Simulation summary

With r2SCAN+rVV10, we obtain for a shorted capacitor of polar (Pca21) ZrO2 (001) between Co-ended CoSi2(001) electrodes (8 cation planes thick, fluorite-type CoSi2 strained to fit the film, abrupt single-domain model, polarization counted from cubic fluorite, polarized from bottom to top, with one O moved from the film's outermost layer into the electrode at the top interface, one per 53 Å², neutral cell, planes counted from the interface that the polarization points away from) (remark: not checked against measurements) a mean cation Bader charge q_Bader in cation plane 1 of 2.62 e, a mean cation Bader charge q_Bader in cation plane 2 of 2.68 e, a mean cation Bader charge q_Bader in cation plane 3 of 2.68 e, a mean cation Bader charge q_Bader in cation plane 4 of 2.68 e, a mean cation Bader charge q_Bader in cation plane 5 of 2.68 e and a mean cation Bader charge q_Bader in cation plane 6 of 2.68 e.